Mn4CN [I-4m2] / optB86b-vdW / formation enthalpy -0.2 eV/atom